{"compound": "Li2TaO3", "space_group": "C2/m", "system": "chemically ordered, Immm", "method": "hybrid DFT (HSE06)", "N(E) within ~0.4 eV of EF [states/eV per atom]": 0.133}
{"compound": "Ca2Pt4AgSb3", "space_group": "P-4m2", "method": "DFT (r2SCAN)", "cell volume per atom [Å3/atom]": 22.0}
{"compound": "Nb2CSe2", "space_group": "R-3m", "system": "biaxial ε∥ = -1%, (0001) plane", "method": "r²SCAN+D3(BJ)", "relative change in the (0001) interplanar spacing [%]": 0.768}
{"compound": "SbGa3S4Te2", "space_group": "Cm", "method": "DFT (PBEsol)", "calculated direct gap Eg,dir [eV]": 0.918}
{"compound": "Sc2InSe", "space_group": "R3m", "method": "optB88-vdW", "N(E) within ~0.2 eV of EF [states/eV per atom]": 0.724, "mean Fermi velocity ⟨vF⟩ [10⁵ m/s]": 3.095}
{"compound": "TaW3S5Se3", "space_group": "Cm", "system": "-1% biaxial strain in the (100) plane", "method": "rev-vdW-DF2", "N(E) within ~0.4 eV of EF [states/eV per atom]": 0.301, "elastic strain energy [meV per atom]": 3.177, "⟨σ∥⟩ (tension positive) [GPa]": -2.602}
{"compound": "TaRuCoGa", "space_group": "P-42m", "method": "PBEsol+DMFT", "largest lasting magnetic moment of any d shell in the paramagnetic regime [μB]": 0.605, "largest instantaneous d-electron local moment [μB]": 1.505, "QP mass enhancement": 1.670}
{"compound": "Bi3SbS3", "space_group": "P21/m", "system": "+2% biaxial strain in the (100) plane", "method": "revM06", "calculated direct gap Eg,dir [eV]": 2.263}
{"compound": "CdGePSb", "space_group": "I2_12_12_1", "method": "hybrid DFT (HSE06)", "calculated direct gap Eg,dir [eV]": 0.512}
{"compound": "TaVAl6", "space_group": "Cmmm", "system": "biaxial ε∥ = +2%, (010) plane", "method": "vdW-DF-cx", "calculated Eg [eV]": 0.00}
{"compound": "As4Se3", "space_group": "R-3m", "method": "r²SCAN+D3(BJ)", "cell volume per atom [Å3/atom]": 22.8}
{"compound": "Al3NiPt", "space_group": "P3m1", "method": "hybrid DFT (HSE06)", "lowest zone-center optical phonon frequency (negative if imaginary) [cm⁻¹]": 154.0}